Formula	Space group	System	Method	Shortest distance between the two Al atoms [Å]
Zr2AlFe7Au2	P21	middle one of the dopant pairs	r2SCAN	4.278
Ag13Al2Ga11O26	P-1	distant dopant pair	HSE06	5.165